First-principles data

Task: estimate the MS-B86bl result for the (001) facet of TiAl in I4₁/amd (8.7 Å slab).
Answer: electronic density of states near the Fermi level (within about 0.2 eV) 0.784 states/eV per atom